According to RPBE, Mo2Si [I4/mcm] (slab: large) has a ΔE_H (RPBE) of -0.52 eV, a DFT-RPBE OH adsorption energy of -0.79 eV and a RPBE adsorption energy difference ΔE_H − ΔE_OH of 0.26 eV.
At the RPBE level, the (110) surface of PdTl2 [I4/mcm] (remark: relaxed again to a volume 8% larger than its try's) shows a ΔE_H (RPBE) of -0.06 eV, a DFT-RPBE OH adsorption energy of 0.47 eV and a RPBE adsorption energy difference ΔE_H − ΔE_OH of -0.53 eV.
At the RPBE level, Nb5Co [Cmmm] shows a ΔE_H (RPBE) of -0.79 eV, a DFT-RPBE OH adsorption energy of -1.56 eV and a RPBE adsorption energy difference ΔE_H − ΔE_OH of 0.77 eV.
At the RPBE level, the (111) surface of TiZnGa2 [P4/mmm] shows a ΔE_H (RPBE) of -0.09 eV, a ΔE_S (RPBE) of -1.48 eV and a DFT-RPBE ΔΔE_ads(H − S) of 1.39 eV.
According to RPBE, a (010)-oriented MgZn2Te3 surface [Cc] has a ΔE_H (RPBE) of 1.54 eV.
According to RPBE, the (110) surface of CoIr2 [Immm] has a ΔE_H (RPBE) of -0.38 eV, a ΔE_S (RPBE) of -1.78 eV and a DFT-RPBE ΔΔE_ads(H − S) of 1.40 eV.
According to RPBE, a (10-10)-oriented Rh6Sn5B2 surface [P-62m] has a ΔE_H (RPBE) of -0.26 eV, a DFT-RPBE CO adsorption energy of -1.219 eV and a RPBE adsorption energy difference ΔE_H − ΔE_CO of 0.96 eV.
At the RPBE level, Ag5Al [P-62m] shows a ΔE_H (RPBE) of 0.14 eV.
According to RPBE, the (201) surface of YGa6 [P4/nbm] has a ΔE_H (RPBE) of 0.04 eV, a ΔE_S (RPBE) of -1.37 eV and a DFT-RPBE ΔΔE_ads(H − S) of 1.42 eV.
According to RPBE, the (01-12) surface of CuAu6In3 [R-3] has a ΔE_H (RPBE) of 0.33 eV.
According to RPBE, a (1110)-oriented CdBe4Te5 surface [I-4m2] has a ΔE_H (RPBE) of 1.27 eV.
At the RPBE level, the (010) surface of ZrGe [Cmcm] shows a ΔE_H (RPBE) of 0.35 eV.